First-principles data

| Crystal | Space group | System | Method | Remark | Effective activation energy at 300 °C of diffusion by the Si vacancy, formation plus migration (along c) [eV] | Effective activation energy at 300 °C of diffusion by the Hf antisite-vacancy pair, formation plus migration (along c) [eV] | Effective activation energy at 300 °C of diffusion by the Si interstitial, formation plus migration (along c) [eV] |
|---|---|---|---|---|---|---|---|
| HfSi | Pnma | 0.2 at.% Hf-rich | PBEsol + dilute-defect thermodynamics | the same calculation in r2SCAN missed its lab check on diffusion in compounds | 3.84 | 3.53 | 8.27 |